compound	symmetry	functional	result
La3Ni4Al7	C2/m, No. 12	r²SCAN	mean Bader charge (La) 1.30 e; mean Bader charge (Ni) -2.02 e; mean Bader charge (Al) 0.60 e
Tl3La2PuTe6	C2/m	r²SCAN+rVV10	mean Bader charge (Tl) 0.49 e; mean Bader charge (La) 1.72 e; mean Bader charge (Pu) 1.59 e; mean Bader charge (Te) -1.08 e
Zr2TiPt	P4/mmm, No. 123	r²SCAN	mean Bader charge (Zr) 0.89 e; mean Bader charge (Ti) 0.22 e; mean Bader charge (Pt) -2.00 e
EuAl4	I4/mmm, No. 139	r²SCAN	mean Bader charge (Eu) 1.23 e
PtAu2Bi6	P-31m, No. 162	r²SCAN+rVV10	mean Bader charge (Pt) -0.84 e; mean Bader charge (Au) -0.69 e; mean Bader charge (Bi) 0.37 e
Ag4Ga3Al	C2/m	r²SCAN	mean Bader charge (Ag) -0.28 e; mean Bader charge (Ga) 0.07 e; mean Bader charge (Al) 0.92 e
LuInBr6	C2, No. 5	r²SCAN+rVV10	mean Bader charge (Lu) 2.04 e; mean Bader charge (In) 1.53 e; mean Bader charge (Br) -0.60 e
MgZn2O3	Cc, No. 9	r²SCAN	mean Bader charge (Mg) 1.73 e; mean Bader charge (Zn) 1.26 e; mean Bader charge (O) -1.42 e
Zr3PdZn8	R3m, No. 160	r²SCAN	mean Bader charge (Zr) 1.25 e; mean Bader charge (Pd) -0.71 e; mean Bader charge (Zn) -0.38 e
Sr3Y4Te8	C2/m, No. 12	r²SCAN+rVV10	mean Bader charge (Sr) 1.42 e; mean Bader charge (Y) 1.79 e; mean Bader charge (Te) -1.42 e
YNi2CuGa4	R-3m	r²SCAN	mean Bader charge (Y) 1.66 e; mean Bader charge (Ni) -0.53 e; mean Bader charge (Cu) -0.15 e; mean Bader charge (Ga) -0.11 e
Sr3In2Sn9	Immm, No. 71	r²SCAN	mean Bader charge (Sr) 1.38 e; mean Bader charge (In) -0.14 e; mean Bader charge (Sn) -0.43 e
ZnW2O6	Cc, No. 9	r²SCAN+U	mean Bader charge (Zn) 1.37 e; mean Bader charge (W) 2.91 e; mean Bader charge (O) -1.20 e
ordered CaGe0.5Si0.5	Amm2, No. 38	r²SCAN	mean Bader charge (Ca) 1.34 e; mean Bader charge (Ge) -1.42 e; mean Bader charge (Si) -1.26 e
Y4AsPSe2	P2/m, No. 10	r²SCAN	mean Bader charge (Y) 1.78 e; mean Bader charge (As) -1.97 e; mean Bader charge (P) -2.08 e; mean Bader charge (Se) -1.53 e
normal spinel MnGa2O4	-	r²SCAN+U	mean Bader charge (Mn) 1.49 e; mean Bader charge (Ga) 1.98 e; mean Bader charge (O) -1.36 e